Calculated properties

[SevenNet-0 (machine-learned potential)] Ag2InSbSe4 [Cccm]: V/N = 23.9 A^3/atom
[r2SCAN] MgHg2ZnTe4 [P-4m2]: V/N = 33.2 A^3/atom
[r2SCAN] Co6NbTi5 [Immm]: θD^el = 369.8 K
[PBEsol] AgBaAsO4 [P-42c]: hole effective mass (harmonic mean over directions) = 2.087 m₀, median optical transition energy = 8.473 eV